With DFT-PBE, we obtain for luzonite-type In3GaAs4 in P-43m ((001) plane strained biaxially by +3%) a ΔE vs. the undeformed cell of 10.93 meV per atom and a mean in-plane stress σ∥ (positive = tensile) of 2.024 GPa.